CsRbMgI4 (I4mm) was studied in GGA-PBEsol, where its isotropic shear modulus μ (Hill approximation) equals 5.25 GPa, its polycrystalline Young's modulus (Hill) equals 13.95 GPa, its maximum phonon frequency at Γ (simulation cell) equals 190.8 cm⁻¹, its mixing enthalpy with respect to I4/mmm Cs2MgI4 and I4/mmm Rb2MgI4 equals 0.831 meV per atom and its speed of sound (longitudinal, polycrystalline) equals 2.244 km s⁻¹.

Within HSE, a (010) slab of Al6Ni5Pt (Cmmm) (6.2 Å film) is found to have a computed E_gap of 0.0 eV.

Within r²SCAN, a (110) slab of SnCa3Se4 (P4/mmm) (8.8 Å film) is found to have a CBM depth below vacuum of 3.0 eV.

A (110) slab of IrFeTiHf (F-43m) (4.4 Å film) was studied in r²SCAN (remark: doubtful), where its net magnetization equals 0.2 μB per atom.

BiGaNi2Hf2 (I-42d) was studied in SevenNet-l3i5 (machine-learned potential), where its elastic stiffness constant C44 equals 27.51 GPa, its ν_VRH equals 0.373, its speed of sound (longitudinal, polycrystalline) equals 4.018 km s⁻¹, its v_t (polycrystal) equals 1.808 km s⁻¹ and its Debye temperature (elastic) equals 227.8 K.

Within EAM (force field), a (110) slab of Mo3Ta2 (P4/mmm) (6.7 Å film) is found to have a γ_surf of 2.2 J/m2.

Within TM, GaAlMg2S5 (C2/m) (remark: doubtful: it includes the strain energy of another functional's geometry) is found to have a formation energy per atom of -1.2 eV/atom.

Within optB86b-vdW, a neutral Al-on-Ni antisite in TiRuNiAl (F-43m) (32-atom cell, from the pure elements) (remark: doubtful: it includes the strain energy of another functional's geometry) is found to have a formation enthalpy of 0.7 eV.